Simulation summary

[LDA] Li3Cr2Zn3 in P4mm, No. 99 (remark: doubtful: it includes the strain energy of another functional's geometry): E_f = 0.39 eV per atom